First-principles data

intermetallic La3GaAl3 (space group P-1)
functional: r²SCAN
remark: doubtful: the cells may differ in a second way, such as a distortion that only some of them made, so their differences needn't come from the stated change
lattice constant a: 4.729 Å
lattice constant b: 6.060 Å
lattice constant c: 14.18 Å

Cu2CdSnSe3Te (space group P1)
functional: r²SCAN
lattice constant a: 5.951 Å
lattice constant b: 5.953 Å
lattice constant c: 7.187 Å

CaInO2Cl (space group C2/m), titanium substituting for indium, 1 in 6
functional: r²SCAN
lattice constant a: 11.08 Å
lattice constant b: 3.928 Å
lattice constant c: 8.600 Å
mean distance from the doped site to its 5 nearest neighbours: 1.940 Å
change in volume per atom: 0.046 %

cooperite (PtS), lithium substituting for platinum, 1 in 16
functional: r²SCAN
lattice constant a: 3.483 Å
lattice constant c: 6.169 Å
mean distance from the doped site to its 4 nearest neighbours: 2.381 Å
change in volume per atom: 0.247 %

NbVO5 (niobium vanadium oxide) (space group C2/m), titanium substituting for niobium, 1 in 6
functional: r2SCAN+D3(BJ)
remark: doubtful: a label or description may not fit the structure that was computed
lattice constant a: 10.16 Å
lattice constant b: 3.682 Å
lattice constant c: 10.79 Å

cubic CdS (space group F-43m)
functional: r²SCAN
lattice constant a: 5.887 Å
measured: a = 5.82 Å (zincblende, synthetic)

Ti4AlN3 MAX phase, carbon substituting for nitrogen (site 1 of 2), 4.17% C
functional: r²SCAN
lattice constant a: 2.979 Å
lattice constant c: 23.44 Å
mean distance from the doped site to its 6 nearest neighbours: 2.123 Å
change in volume per atom: 0.097 %

Cs2AgCuBr6 (cesium silver copper bromide) (space group I4/mmm), barium substituting for cesium, 12.5% Ba
functional: r²SCAN
lattice constant a: 7.505 Å
lattice constant c: 11.22 Å
mean distance from the doped site to its 12 nearest neighbours: 3.680 Å
change in volume per atom: -1.640 %

ordered Ge0.5SiSn0.5C (space group P63mc), antimony substituting for tin, 1 in 8
functional: r²SCAN
lattice constant a: 3.506 Å
lattice constant c: 17.63 Å
mean distance from the doped site to its 4 nearest neighbours: 2.170 Å
change in volume per atom: 0.396 %

tetragonal SrCuO2, arsenic substituting for oxygen, 1 in 16
functional: r²SCAN
lattice constant a: 3.992 Å
lattice constant c: 3.524 Å
change in volume per atom: 6.659 %

intermetallic Sr2CaPt7Al2 (space group C2/m), zinc substituting for aluminum, 1 in 6
functional: r²SCAN
lattice constant a: 9.668 Å
lattice constant b: 5.585 Å
lattice constant c: 8.998 Å
mean distance from the doped site to its 6 nearest neighbours: 2.527 Å
change in volume per atom: -0.075 %

Ni4ZnO5 (nickel zinc oxide) (space group C2/m)
functional: PBEsol
remark: not the ground state
lattice constant a: 9.747 Å
lattice constant b: 2.939 Å
lattice constant c: 7.210 Å
density: 6.986 g/cm³
mean distance to the nearest neighbour: 2.061 Å
β of the conventional cell: 118.9 °

Cd5Zn2Se3Te4 (space group P1), Al substituting for Cd (site 5 of 5), 1 in 10
functional: r²SCAN
lattice constant a: 4.426 Å
lattice constant b: 9.843 Å
lattice constant c: 10.79 Å
mean distance from the doped site to its 4 nearest neighbours: 2.553 Å
change in volume per atom: -0.318 %

Cu3SbSe4 (space group I-42m), Ta substituting for Sb, 1 in 4
functional: r²SCAN
lattice constant a: 5.650 Å
lattice constant c: 11.24 Å
mean distance from the doped site to its 4 nearest neighbours: 2.437 Å
change in volume per atom: -0.961 %

SnGeSi4 (space group P3m1), arsenic substituting for tin (next to 1 Ge and 3 Si), 1 in 6
functional: r²SCAN
lattice constant a: 3.973 Å
lattice constant c: 19.72 Å
mean distance from the doped site to its 4 nearest neighbours: 2.449 Å
change in volume per atom: -1.314 %

Ti5Te4 (titanium telluride) (space group I4/m), chlorine substituting for tellurium, 1 in 12
functional: r²SCAN
lattice constant a: 10.14 Å
lattice constant c: 3.723 Å
mean distance from the doped site to its 6 nearest neighbours: 2.656 Å
change in volume per atom: -1.906 %